DFT results

Formula  Symmetry  Method  Remark  Structural energy difference ΔE relative to the fcc phase [meV/atom]
hcp iridium  -  WC  doubtful: it includes the strain energy of another functional's geometry  81.68
hcp nickel  P63/mmc  r²SCAN  doubtful: it includes the strain energy of another functional's geometry  46.75
hcp platinum  -  MACE-MPA-0 (machine-learned potential)  -  69.02